First-principles data

Calculations on dissociative ionization of gaseous GeFBr into GeF + Br⁺ + 2 e⁻ by electron impact with ωB97M-V//ωB97X-D3(BJ) (remark: not checked against measurements) yield a 0 K thermochemical limit for the reaction of 15.23 eV.
Calculations on Mo replacing Sr (MoSr) in tausonite (strontium titanate) with r2SCAN with HSE06 band edges (remark: a charge may not be stable) yield a no-phonon line energy for hole trapping by the defect in charge state +3 of 2.13 eV, a relaxation energy for hole capture in charge state +3 of 0.95 eV, an avg. phonon energy (h⁺ capture at q = +3) of 64 meV, a lower-bound estimate of the Huang–Rhys parameter S for hole trapping in charge state +3 of 14.9, a classical NMP hole-capture barrier (initial charge state +3) of 0.37 eV and an emission FWHM at 300 K for hole capture in charge state +3 of 0.63 eV.
With transition-state theory on rev-vdW-DF2//r2SCAN+rVV10, we obtain for the reaction Ru(PhEt)(Et-chd) → Ru(PhEt)* + Et-chd* (Ru(PhEt)(Et-chd) = (1-ethyl-1,4-cyclohexadiene)(ethylbenzene)ruthenium) at a full inhibitor layer of butylphosphonic acid (bound by BuPO3H2 → PC4H10O3* + ½ H2; 5.7 per nm²), less one molecule per cell, on bare Ru(0001) surface (1.57 nm² periodic slab, gas held at 10 Pa) (remark: not checked against measurements; from a constrained structure, not a true saddle; its electronic state is in doubt; the inhibitors move aside, over an unknown barrier; the reference layer relaxed to a lower form; with estimated vibrations) a log10 of the rate constant from the adsorbed state in s⁻¹ at 250 °C of -61.7.
Calculations on the gas-phase reaction YCl3(AsH3) → YCl3 + AsH3 with ωB97M(2)//PBE0-D3(BJ) (remark: not checked against measurements) yield a bond dissociation energy at 298 K (as an enthalpy) of 73.2 kJ mol⁻¹.
Calculations on the gas-phase dissociative ionization e⁻ + P(iPr)Cl2 → PCl2 + iPr⁺ + 2 e⁻ with PBE0-D3(BJ)//ωB97X-D3(BJ) (remark: not checked against measurements) yield a 0 K thermochemical limit for the reaction of 10.04 eV.
Calculations on the gas-phase reaction Ru(tmm)(CO)2 + Si(OH)(CH3)(OSiH3)2 → RuH(OSi(CH3)(OSiH3)2)(tmm)(CO)2 (second reactant: a molecular model of a silanol beside a methyl; surface modeled: a low-k organosilicate; tmm: trimethylenemethane) with ωB97X-D3(BJ) yield a ΔS‡(298 K, 1 bar) from separated reactants on the triplet surface of -176.8 J/(mol K) and a ZPE(TS) − ZPE(separated reactants) for the triplet channel of -19.2 kJ mol⁻¹.
With r2SCAN meta-GGA, we obtain for a Zn atom (bonded to 4 O; 3.86 Å from the defect) at an O vacancy holding one H (charge -1; as H on metal; the missing O was bonded to 3 In and 1 Ga; nearest metals Ga at 1.6 Å, In at 2.2 Å, In at 2.4 Å, In at 2.5 Å and Ga at 3.4 Å) in amorphous In-Ga-Zn-O (In:Ga:Zn = 2:1:2) (remark: such values missed their lab check; a learned potential made the glass; the structure isn't a minimum in HSE06; it may ionize in a larger cell; metals trap two of the electrons, and in HSE06 such forms are almost never as stable as charge +1) a ⁶⁷Zn quadrupolar coupling constant C_Q of -31.7 MHz and a quadrupolar asymmetry parameter η$_Q$ of 0.61.
With RPBE//rev-vdW-DF2, we obtain for the elementary step SiHOCH$_3$* + * → CH$_3$O* + SiH* on Si-terminated TaSi$_2$(10$\bar{1}$2) (remark: not checked against measurements; the surface itself rearranges) a ΔE$_{rxn}$ (species adsorbed separately) of -0.23 eV.
Calculations on a Zn atom (bonded to 4 O; 3.25 Å from the defect) at interstitial H (charge -1; as H on metal; nearest metals Ga at 1.6 Å, Ga at 2.1 Å, Ga at 3.0 Å, Ga at 3.1 Å and Zn at 3.3 Å) in amorphous Ga-Zn oxide (Ga:Zn = 5:1) with HSE06 on r2SCAN geometries (remark: such values missed their lab check; a learned potential made the glass; usually not the lowest form at this charge; includes a lasting rearrangement of the glass) yield a ⁶⁷Zn quadrupolar coupling constant C_Q of -30.3 MHz.
With HISS + one-dimensional multiphonon theory with HSE06 coupling, we obtain for interstitial O in bixbyite In2O3 (space group Ia-3) (net spin 1 μB at charge +1 and 0 μB at charge 0) (remark: the host also self-traps holes; near or past the s-wave limit, so it only shows fast capture; such values missed their lab check badly, and real capture can be far faster) a hole capture cross section by direct multiphonon emission at 300 K for the defect in charge state 0 of 8.7e-15 cm².
Calculations on the reaction Hf(NEtMe)4 → C12H31HfN4* + H* (by C-H scission; Hf(NEtMe)4 = tetrakis(ethylmethylamido)hafnium) at a full inhibitor layer of 3-hexyne (bound by hexyne → C6H9* + ½ H2; 3.4 per nm²) on bare W(110) surface (1.48 nm² periodic slab, gas held at 10 Pa) with transition-state theory on r2SCAN+rVV10 (remark: not checked against measurements; assumes that the H is carried off; with estimated vibrations) yield a log10 of net reaction events per site per second at 150 °C, disregarding competing reactions of -20.3, a log10 of net reaction events per site per second at 250 °C, disregarding competing reactions of -17.8 and a log10 of net reaction events per site per second at 350 °C, disregarding competing reactions of -16.1.
With r2SCAN+rVV10, we obtain for Si(111), with one Cl on each top Si atom, after adsorbing 6.9 Cl per nm² (1.15 nm² cell) (remark: a rebuilt layer, which a real surface needn't reach) a broken back-bond count per simulation cell of 6.
With r2SCAN meta-GGA, we obtain for a Zn atom (bonded to 4 O; 2.75 Å from the defect) at interstitial H (charge -1; as H on metal; nearest metals Ga at 1.7 Å, Zn at 1.8 Å, Zn at 2.7 Å, Ga at 3.0 Å and Ga at 3.1 Å) in amorphous In-Ga-Zn-O (In:Ga:Zn = 2:2:1) (remark: not checked against measurements; a learned potential made the glass; usually not the lowest form at this charge; without the cell's charged background, about 0.2 eV higher per unit of positive charge; with the core hole its sign may differ) an initial-state Zn 1s binding energy relative to the average for zinc in the defect-free film of 0.27 eV and an initial-state zinc 1s core-electron binding energy minus that of the same atom without the defect of 0.03 eV.
With LAK on r2SCAN geometries, we obtain for a Zn atom (bonded to 5 O; 3.19 Å from the defect) at an O vacancy holding one H (charge -1; as H on metal; the missing O was bonded to 2 Ga and 1 Zn; nearest metals Ga at 1.9 Å, Zn at 2.5 Å, Ga at 2.9 Å, Ga at 3.1 Å and In at 3.6 Å) in amorphous InGaZnO$_4$ (remark: such values missed their lab check; a learned potential made the glass; metals trap two of the electrons, and in HSE06 such forms are almost never as stable as charge +1; includes a lasting rearrangement of the glass) a ⁶⁷Zn quadrupolar coupling constant C_Q of -9.9 MHz.
Calculations on splitting of SiH$_3$OC(CH$_3$)(CHC(CH$_3$)(O))* on Cu(111) into co-product adsorbates acetylacetonate (acac*) and SiH$_3$* (acac: acetylacetonate) with r2SCAN+rVV10//rev-vdW-DF2 (remark: the same calculation in rev-vdW-DF2 missed its lab check; a lower, chelated state may have been missed; it probably has a faster way to split) yield an energy barrier for the surface reaction from the adsorbed initial state of 0.50 eV.
Calculations on one Ar atom in porous low-k organosilicate glass (SiCOH) with two methyl groups per three Si atoms (simulated as Si$_{27}$C$_{18}$O$_{45}$H$_{54}$) (closest guest–host pair Ar···H at 2.98 Å, in one cell's bottleneck centred 2.94 Å from the nearest atom of the glass without the guest) with transition-state theory on r2SCAN+rVV10 (remark: not checked against measurements; the glass is a bond-switching model; may be far too high, as there is hardly a barrier; uncertain by an order of magnitude or more; a real film may be far more permeable) yield a log10 permeability coefficient (mol m⁻¹ s⁻¹ Pa⁻¹) for that cell at 25 °C, dilute gas of -10.4, a log10 permeability coefficient (mol m⁻¹ s⁻¹ Pa⁻¹) for that cell at 200 °C, dilute gas of -11.0 and a log10 permeability coefficient (mol m⁻¹ s⁻¹ Pa⁻¹) for that cell at 400 °C, dilute gas of -11.3.